DFT results

Task: estimate the r2SCAN meta-GGA result for MgHfZn₂ in Cmcm.
Answer: density 7.73 g/cm³, energy above competing phases 21 meV/atom, cohesive energy 2.95 eV/atom and states at Fermi level 0.52 per eV per atom

Q: What does r2SCAN+rVV10 give for WSe₄ in C2/m (spin-paired calculation)?
A: The density is 6.81 g/cm³ and the cohesive energy is 4.12 eV/atom.

Task: estimate the r2SCAN meta-GGA result for YScF6 in Pmn21.
Answer: density 4.49 g/cm³, energy above competing phases 22 meV/atom and cohesive energy 6.03 eV/atom

Task: estimate the r2SCAN+rVV10 result for PH4Br in P4/nmm.
Answer: density 2.50 g/cm³, energy above competing phases -123 meV/atom and cohesive energy 2.62 eV/atom
Experimentally, it has a density of 2.38 g/cm³.

Task: estimate the r2SCAN meta-GGA result for Sr₂MoO₅ in P2₁2₁2₁.
Answer: density 4.82 g/cm³, energy above competing phases -8 meV/atom and cohesive energy 5.77 eV/atom

Q: What does r2SCAN+rVV10 give for InSnSiN3 in Pca21?
A: The density is 5.72 g/cm³, the energy above competing phases is 101 meV/atom and the cohesive energy is 4.70 eV/atom.

Task: estimate the r2SCAN meta-GGA result for MnInAl₂ in P4/nmm.
Answer: density 5.29 g/cm³, energy above competing phases 29 meV/atom, cohesive energy 3.37 eV/atom and states at Fermi level 0.36 per eV per atom

Q: What does r2SCAN meta-GGA give for Tl₂MoO₆ in C2/c?
A: The density is 8.39 g/cm³, the energy above competing phases is 9 meV/atom and the cohesive energy is 4.33 eV/atom.

Task: estimate the r2SCAN+U result for CaFeScO₄ in Pmc2₁.
Answer: density 4.34 g/cm³ and energy above competing phases 14 meV/atom

Task: estimate the r2SCAN meta-GGA result for CaNb₄Pd₂ in P4₂/mnm.
Answer: density 7.29 g/cm³, energy above competing phases 261 meV/atom, cohesive energy 5.20 eV/atom and states at Fermi level 0.50 per eV per atom

Task: estimate the r2SCAN+rVV10 result for PbY₂Te₄ in Pnma (spin-paired calculation).
Answer: density 6.25 g/cm³ and cohesive energy 4.42 eV/atom

Q: What does r2SCAN+rVV10 give for BiCu3SnS4 in P1?
A: The density is 5.73 g/cm³, the energy above competing phases is 30 meV/atom, the cohesive energy is 3.77 eV/atom and the states at Fermi level is 0.43 per eV per atom.